Calculated properties

PBEsol gives PdPtZr2 (space group #38) a volume of 19 Å³ per atom.

PBEsol gives Rh2AlSc (space group #71) a volume of 15 Å³ per atom.

TM predicts that Cd3HgSTe3 (space group #160) has a volume of 32 Å³ per atom.

HSE06 gives Co2YP2 (space group #139) ((100) in-plane biaxial strain of -1.6%) a volume of 13 Å³ per atom.